Calculated properties

[DFT-r2SCAN] CRe3U in Pm-3m, cubic: net magnetic moment μ = 0.00 Bohr magnetons per atom
[r2SCAN+rVV10] Rb4MgP2 in R-3m: cell volume per atom = 40.3 Å³ per atom
[r2SCAN+rVV10] Cl4InTl3 in Pmm2, orthorhombic: net magnetic moment μ = 0.00 Bohr magnetons per atom
[DFT-r2SCAN] Tb3CuSnSe7 in P63: high-frequency dielectric constant = 8.46, lowest optical phonon frequency = 29 1/cm, max. Gamma-point phonon frequency (incl. LO/TO splitting) = 265 1/cm, refractive index for light polarised along the slowest principal axis = 2.91, ⟨Z*⟩(Sn) = 3.16 e
[DFT-r2SCAN] InLa2Th in P4/mmm, tetragonal: signed distance to the hull of all other phases (positive above) = 83 meV/atom, N(EF) = 1.33 per eV per atom
[DFT-r2SCAN] Li4Mg4Si3 in Immm, orthorhombic: heat of formation = -0.24 eV per atom
[DFT-PBEsol] Au3TaTe4 in P-43m, cubic: mass per unit volume = 8.92 g/cm3
[DFT-r2SCAN] AlInPd5 in P4/mmm, tetragonal: net magnetic moment μ = 0.00 Bohr magnetons per atom
[DFT-r2SCAN] corundum-type Mg4O9Ta2: mass per unit volume = 6.22 g/cm3, signed distance to the hull of all other phases (positive above) = -26 meV/atom, cohesion energy = 6.31 eV per atom
[PET-OMAD, anharmonic (SCPH), static frequency at 300 K, on a structure that the potential relaxed and DFT didn't] BaPdSr in P2_13, cubic, temperature: 300: static ω(Γ) of the lowest optical branch at T = 300 K (SCPH, MLIP) = -17 1/cm
[DFT-HSE06] LuNa5O16W4 in C2/m, monoclinic: calculated electronic band gap = 4.18 eV
[Boltzmann equation in PET-OMAD, on a structure that the potential relaxed and DFT didn't] BiCs3Li3Sb in R3m, rhombohedral, temperature: 300: orientationally averaged κph at T = 300 K from the BTE with MLIP force constants = 0.50 W m⁻¹ K⁻¹, κL along the highest-κL direction (BTE, MLIP, 300 K) = 0.56 W m⁻¹ K⁻¹, lattice contribution to the thermal conductivity at 300 K, minimized over direction (Boltzmann equation, ML interatomic potential) = 0.39 W m⁻¹ K⁻¹, lattice thermal conductivity anisotropy ratio κ_max/κ_min at 300 K (BTE, machine-learned potential) = 1.42, directionally averaged lattice thermal conductivity κL of the isotopically pure crystal at 300 K from the phonon BTE with an ML potential = 0.51 W m⁻¹ K⁻¹, average phonon linewidth as a percentage of frequency at 300 K from a BTE calculation with a machine learning potential (MLP) = 6.2 %